Computed values

[SevenNet-l3i5 (machine-learned potential)] HfNb7C6Si2 (P3m1): bulk modulus = 206 GPa
[GGA-PBEsol] AuBaO₂ (P6₃/mmc): bulk modulus = 52 GPa
[Stillinger-Weber (force field)] ordered Cd₀.₂₅Hg₀.₇₅Te (Pmn2₁): bulk modulus = 42 GPa
[GGA-PBEsol] GaRu₅Ti₄ (P4/mmm): bulk modulus = 232 GPa
[PET-OMat-S (machine-learned potential)] Al₄Pt₂Co (R-3m): bulk modulus = 151 GPa
[MACE-MPA-0 (machine-learned potential)] Pb₂Sn₂Au₂Sr₃ (Cm): bulk modulus = 34 GPa
[SevenNet-l3i5 (machine-learned potential)] Ba3Ta2TiO9 (P-3m1): bulk modulus = 151 GPa
[GGA-PBEsol] GaSi₂GeC₃N (Pm): bulk modulus = 205 GPa